Simulation summary

Task: estimate the OFR2 result for the (11-20) facet of titanium cobalt nickel silicide (Ti2Co2NiSi4) [P-3m1, #164] (7.6 Å film).
Answer: work function Φ 4.38 eV

Task: estimate the r2SCAN meta-GGA result for Sr2FeNbO6 [Fm-3m].
Answer: unit-cell parameter a 7.954 Å

Q: What does SOGGA give for neutral Zn on the Cu site (site 1 of 4) in Cu9ZnGa2 intermetallic [P4/mmm, #123] (48-atom cell, from the pure elements) (remark: doubtful: it includes the strain energy of another functional's geometry)?
A: The formation enthalpy is -0.06 eV.

Q: What does rSCAN give for Al2AsSb [Fdd2, #43]?
A: The harmonic mean of the directional hole effective masses is 0.271 m_0.